{"compound": "K3GaWN4", "space_group": "Pnna", "method": "DFT (r2SCAN)", "calculated energy gap [eV]": 2.23}
{"compound": "Zr6CO2", "space_group": "P-31m", "method": "DFT (r2SCAN)", "calculated energy gap [eV]": 0.00}
{"compound": "Ge2As2Te5", "space_group": "R3m", "method": "rev-vdW-DF2", "calculated energy gap [eV]": 0.00}
{"compound": "LiAl7As6Se2", "space_group": "Pmc21", "method": "G0W0 with spin-orbit coupling", "calculated energy gap [eV]": 2.88}
{"compound": "Pb2BiIr3O11", "space_group": "Pn-3", "method": "DFT (r2SCAN)", "calculated energy gap [eV]": 0.00}
{"compound": "Ti7N6", "space_group": "R-3", "method": "DFT (r2SCAN)", "calculated energy gap [eV]": 0.00}
{"compound": "Ba2BiO2(AsO4)", "space_group": "Cmc21", "method": "hybrid DFT (HSE06)", "calculated energy gap [eV]": 4.09}
{"compound": "KSnSiP2", "space_group": "C2/m", "method": "hybrid DFT (HSE06)", "calculated energy gap [eV]": 1.69}
{"compound": "yttrium zirconate (Y2Zr2O7)", "space_group": "Fd-3m", "method": "hybrid DFT (HSE06)", "calculated energy gap [eV]": 4.42}
{"compound": "Pb12Ti11TcO35F", "space_group": "Fmm2", "method": "HSEsol", "calculated energy gap [eV]": 1.26}
{"compound": "CoSc2AsI2", "space_group": "P3m1", "method": "hybrid DFT (HSE06)", "calculated energy gap [eV]": 1.27}
{"compound": "barium yttrium oxide (BaY2O4)", "space_group": "P2/m", "method": "hybrid DFT (HSE06)", "calculated energy gap [eV]": 4.05}
{"compound": "K9Hg5TlTe5", "space_group": "I-4", "method": "DFT (r2SCAN)", "calculated energy gap [eV]": 1.77}
{"compound": "Ta3VSb12O32", "space_group": "P1", "method": "DD-r2SCANH with spin-orbit coupling", "calculated energy gap [eV]": 3.02}
{"compound": "LaAg7Al6O14", "space_group": "R-3", "method": "DFT (r2SCAN)", "calculated energy gap [eV]": 1.88}
{"compound": "Dy3CdO2(BH4)2Br4F", "space_group": "P3", "method": "hybrid DFT (HSE06)", "remark": "4f levels left out", "calculated energy gap [eV]": 5.06}
{"compound": "ordered Ga0.2Al0.8N", "space_group": "I-4", "method": "DD-r2SCANH with spin-orbit coupling", "calculated energy gap [eV]": 5.52}
{"compound": "La16O23(O2)", "space_group": "P1", "method": "hybrid DFT (HSE06)", "calculated energy gap [eV]": 4.87}
{"compound": "titanium(IV) oxide (TiO2)", "space_group": "C2/m", "method": "DFT (r2SCAN)", "calculated energy gap [eV]": 3.34, "measured": "TiO2 (phase not stated): band gap 3.0 eV (bulk)"}
{"compound": "TlCu12Al11Te12S12", "space_group": "P1", "method": "B3LYP", "calculated energy gap [eV]": 1.12}
{"compound": "K2CuBi", "space_group": "Cmcm", "method": "DFT (r2SCAN)", "calculated energy gap [eV]": 1.12}
{"compound": "Cu13O7", "space_group": "P2/c", "method": "r2SCAN+U+rVV10", "calculated energy gap [eV]": 0.00}
{"compound": "TaRh6Ga5", "space_group": "Cmmm", "method": "DFT (r2SCAN)", "calculated energy gap [eV]": 0.00}
{"compound": "Ba2(PO4)I", "space_group": "P21/c", "method": "r2SCAN+rVV10", "calculated energy gap [eV]": 4.93}